DFT results

C2GaNb4P (P-6m2, hexagonal)
functional: hybrid DFT (HSE06)
density of states within about 0.2 eV of the Fermi level: 0.309 states/eV per atom

Al5Rh4Ti (P4/mmm, tetragonal), (110) slab, thickness t = 6.3 Å
functional: r²SCAN+SOC
remark: doubtful: it includes the strain energy of another functional's geometry
surface energy: 2.01 J/m2

NbO6SnTa (Cm, monoclinic)
functional: BLYP
remark: doubtful
hole mass (harmonic mean over directions): 1.940 m_e

LiNbWO6 (P-421m), (100) surface, 9.4 Å film
functional: hybrid DFT (HSE06)
electron affinity: 4.38 eV

Ti6PtAu (Pm-3), Zn substituting for Au, 1 in 4
functional: optB88-vdW
remark: doubtful: it includes the strain energy of another functional's geometry
substitution energy: 0.80 eV

magnesium boronitride (Mg3BN3) (P6_3/m, hexagonal)
functional: DFT (PBEsol)
hole mass (harmonic mean over directions): 1.955 m_e
shear modulus (Hill average): 91.96 GPa
Young's modulus (Hill average): 226.1 GPa
elastic constant C11: 288.6 GPa
elastic constant C12: 64.73 GPa

AgAl2Co2 (R3m, rhombohedral), point defect Pb_Al (next to 3 Ag, 6 Al and 3 Co), substitution level 1/14
functional: DFT (PBEsol)
density of states within about 0.4 eV of the Fermi level: 0.823 states/eV per atom
spin polarisation near the Fermi level: -36.77 %
net spin moment of the cell: 11.34 μB
largest spin moment on one atom: 1.358 μB

FePdPt5 (Cm, monoclinic)
functional: DFT (PBEsol)
volume: 14.5 Å³/atom

CsCuS (Cmcm, orthorhombic)
functional: PET-OMat-S (machine-learned potential)
bulk modulus: 15 GPa

AuGaLa6 (C2/m, monoclinic), point defect In_Ga, substitution level 1/4
functional: AM05
remark: doubtful: the cells may differ in a second way, such as a distortion that only some of them made, so their differences needn't come from the stated change
density of states within about 0.4 eV of the Fermi level: 1.261 states/eV per atom

Sc2RuIr (Fm-3m)
functional: hybrid DFT (HSE06)
density of states within about 0.2 eV of the Fermi level: 0.379 states/eV per atom
mean Fermi velocity: 8.987 10⁵ m/s

AsBiK2Mg2 (P4mm, tetragonal), point defect Cu_Mg, substitution level 1/8
functional: DD-r²SCANH
calculated widest gap near the Fermi level: 0.984 eV
calculated gap between filled and empty levels: 0.000 eV

Ni2ScZr2 (P4/mbm, tetragonal), (100) slab, thickness t = 7.3 Å
functional: HSE12s
remark: doubtful: it includes the strain energy of another functional's geometry
surface energy: 1.67 J/m2

As2Cs3Li3 (R-3m, rhombohedral), point defect Sn_As, substitution level 1/8
functional: DFT (PBEsol)
net spin moment of the cell: 1 μB
largest spin moment on one atom: 0.252 μB

AlPt6Sc (P4/mmm, tetragonal), point defect Al_Sc (q = 0), relative to the pure elements, supercell of 32 atoms
functional: DFT (PBEsol)
formation energy: 1.54 eV

AsBaSbZn2 (P4/nmm, tetragonal), (100) slab, thickness t = 7.3 Å
functional: optB88-vdW
density of states within about 0.2 eV of the Fermi level: 0.397 states/eV per atom